Compound  Space group  Case  Theory  Result
ZnMgSi2P4  I-4  -  BEEF-vdW  theoretical width of the largest electronic gap close to EF 1.536 eV; theoretical E_gap (HOMO-LUMO) 1.536 eV
MgZr2Pt  P4mm  (110) surface, 7.0 Å film  DFT-HSE06  work function 3.79 eV